Simulation summary

Calculations on trigonal LiCrS2 (space group No. 164) with r2SCAN yield an average Li Bader charge of 0.90 e, an average Cr Bader charge of 1.41 e and an average S Bader charge of -1.15 e.